DFT results

compound, symmetry, theory, remark, energy of mixing from In4SSeTe4 and Bi4SSeTe4 in the Cm structure [meV/atom]
Bi3InSSeTe4, "Cm, monoclinic", PET-MAD-S 1.6 (machine-learned potential), doubtful: it includes the strain energy of another functional's geometry, 9.777